Calculated properties

At the r2SCAN+rVV10 level, TiZr3S5Se3 (P3m1) (remark: without LO-TO splitting) shows a highest optical phonon frequency at Γ of 354 cm-1.